DFT results

a Pb adatom on Nb(110) was studied in r2SCAN+rVV10, where its shortest distance to an Nb atom at the most stable adsorption site equals 2.92 Å, its height above the topmost atom of the clean surface at the most stable adsorption site equals 2.38 Å, its atoms-in-molecules (AIM) charge at the lowest-energy site equals -0.23 e and its adatom spin moment magnitude (Hirshfeld) at the preferred adsorption site equals 0.00 Bohr magnetons.